Computed values

## SrAg2S2 (I41/amd), neutral Sr vacancy, 30-atom cell
DD-r2SCANH results
computed largest spacing between adjacent energy levels near the Fermi level: 2.696 eV